First-principles data

cubic GeBr4 [P-43m], +4.5% biaxial strain in the (001) plane, other dimensions held by LAK (remark: doubtful) → mean electron effective mass 0.60 m_e
monoclinic Pb7S5Te2 [C2/m] by r2SCAN+rVV10 (remark: doubtful) → mean electron effective mass 0.17 m_e
monoclinic GaB2N2As [Cm], +2.4% biaxial strain in the (001) plane by LDA (remark: doubtful) → mean electron effective mass 0.36 m_e
monoclinic SiGe [Pm], -0.8% uniaxial strain along [010] by PBE (remark: doubtful: the gap is so narrow that the bands may be inverted) → mean electron effective mass 0.40 m_e
orthorhombic HfGe3O8 [Pmmm] by PW91 → mean electron effective mass 0.23 m_e
rutile-type CaBr2, +2% uniaxial strain along [110] by PBE → mean electron effective mass 0.59 m_e
orthorhombic Sn2CO6 [C222] by PBEsol → mean electron effective mass 0.40 m_e
trigonal K2BiAsSnS6 [P3] by LDA → mean electron effective mass 0.65 m_e
Mg2HgZnTe4 [R3m] by PBE → mean electron effective mass 0.07 m_e
Cd6Hg2MgZnTe10 [Pm], -2% biaxial strain in the (001) plane by PBE (remark: doubtful: the gap is so narrow that the bands may be inverted) → mean electron effective mass 0.04 m_e
orthorhombic KLaZr2O6 [Pmm2] by SCAN → mean electron effective mass 0.71 m_e
trigonal Sn3S5Se [P3m1] by PBE+D3(BJ) → mean electron effective mass 0.37 m_e
HfZrS4, 2D form by optB86b-vdW (remark: doubtful) → mean electron effective mass 0.44 m_e
tetragonal Ba2ZrTiO6 [P4/mmm] by r2SCAN (remark: doubtful) → mean electron effective mass 0.75 m_e
tetragonal Ga7AlP8 [P-4m2], +2.4% biaxial strain in the (001) plane by PBEsol → mean electron effective mass 0.32 m_e
K2NiF4-type Sr2ZrO4, +0.8% biaxial strain in the (001) plane by PBE (remark: doubtful) → mean electron effective mass 0.55 m_e
monoclinic GaAlO3 [Cm], -3% biaxial strain in the (010) plane, other dimensions held by LDA → mean electron effective mass 0.33 m_e
monoclinic ZrSnO4 [C2] by LDA → mean electron effective mass 0.75 m_e
orthorhombic Cs2Pt3S2Se2 [Fmm2] by LDA (remark: doubtful) → mean electron effective mass 0.95 m_e
orthorhombic K2TaVO6 [Amm2], -0.75% biaxial strain in the (001) plane by PBEsol → mean electron effective mass 0.75 m_e
hexagonal La2O3, -3% biaxial strain in the (11-20) plane by r2SCAN → mean electron effective mass 1.20 m_e
Sc2O2S [P63/mmc], +1.5% uniaxial strain along [1-100], other dimensions held by rSCAN → mean electron effective mass 0.80 m_e
half-Heusler TaFeSb [F-43m] by PBEsol → mean electron effective mass 0.34 m_e
monoclinic SnSiO4 [Pc], -1% biaxial strain in the (001) plane by TPSS → mean electron effective mass 0.64 m_e
monoclinic YTaO4 [P2_1/c] by PBEsol → mean electron effective mass 1.37 m_e
In2Al3P4As [R3m] by LDA → mean electron effective mass 0.34 m_e
trigonal Al4Se3S [P3m1], on the lattice of Ga4Se3S by rev-vdW-DF2 → mean electron effective mass 0.50 m_e
tetragonal Ba2ZrSnO6 [P4/mmm], +2.4% biaxial strain in the (110) plane by PBEsol → mean electron effective mass 0.39 m_e
beta-Si3N4 [P63/m] by GFN1-xTB (tight binding) → mean electron effective mass 1.25 m_e; vs experiment: Si3N4 (amorphous): electron mass 0.5 m_e (film, approximate value)
InAlPSb [P-4m2] by TPSS (remark: doubtful: the gap is so narrow that the bands may be inverted) → mean electron effective mass 0.05 m_e
NaLaZr2O6 [Cm] by PBE (remark: doubtful) → mean electron effective mass 0.97 m_e
orthorhombic SnZr3O8 [Amm2] by rev-vdW-DF2 → mean electron effective mass 0.63 m_e